Calculated properties

Crystal, Functional, Remark, Reaction energy with each species adsorbed separately [eV]
the reaction MoCl4* + SiCl3* → MoCl3* + SiCl4* on Si-terminated hexagonal MoSi2(10-11), RPBE//rev-vdW-DF2, this method puts whole depositions too far uphill; the surface itself rearranges, -0.56